formula  case  theory  remark  result
OH/H-terminated Si(100)-(2×1) (one of each per dimer, all OH on the same side of the dimer row)  surface Si atom (bonded to O and 2 Si, and to Cl of the adsorbate; 1.5 Å below the adsorbate-free surface's top heavy atom) beside reacted Cl2 (split into 2 × Cl (on Si)), coverage 0.85 per nm²  r2SCAN on r2SCAN+rVV10 geometries  other products may be lower  Bader charge of Si (ground state) 1.34 e; Bader charge of Si (with the core hole, counting its charge) 0.59 e
dehydrated amorphous SiO$_2$ with strained, exposed Si sites and 1.4 free OH/nm²  Si atom (in Cl3Si; bonded to 3 Cl, and to O of the surface) of reacted SiCl4 (split into Cl3Si (on O) and Cl (on Si)), coverage 0.69 per nm²  r2SCAN on r2SCAN+rVV10 geometries  one small patch, and a learned potential made the glass; the surface is metastable, as it has a lower form; other products may be lower  Bader charge of Si (ground state) 3.00 e; Bader charge of Si (with the core hole, counting its charge) 2.68 e; adsorbate's gain of Bader electrons with the core hole (which overstates the charge transfer) 0.23